Calculated properties

Compound; Space group; System; Method; Result
tetragonal NaMg2AlSe4; I-42m; -; GGA-PBEsol; me* 0.20 m_e
Sc3Zr5N8; R-3m; neutral Zr vacancy (site 2 of 3), 32-atom cell, from the pure elements; GGA-PBEsol; ΔEf 4.49 eV
cubic CaMgGa2; Fm-3m; indium-for-magnesium substitution (InMg), 1 out of 8; r²SCAN; substitution energy E_sub 0.33 eV
Pt2CoNi4Al7; Pm; -; BEEF-vdW; net magnetic moment μ 0.04 μ_B/atom